At the r2SCAN level, AuZnSr4 in No. 123 shows an a of 5.460 Å, a lattice parameter c of 7.682 Å, a crystallographic density D_x of 4.444 g/cm³, a mean distance to the closest neighbouring atom of 3.334 Å and a mean interatomic distance between strontium and its 4 nearest neighbouring atoms of 3.338 Å.
According to PBEsol, Gd4Pd3PtBi4 in P-43m has an a of 6.671 Å, a crystallographic density D_x of 11.07 g/cm³ and a mean distance to the closest neighbouring atom of 2.879 Å.